{"compound": "BiCdNa2", "space_group": "Fm-3m", "method": "r²SCAN", "magnetic moment [μB per atom]": 0.00}